Computed values

At the HSE06+D3(BJ) level, triclinic C16H10O4S10 [P-1] (at 2 GPa) shows a computed smallest direct gap of 1.374 eV.
At the SevenNet-0 (machine-learned potential) level, β-Al2TiO5 [Cmcm] (-2.4% biaxial strain in the (001) plane) shows a mean atomic volume of 10.2 Å3/atom.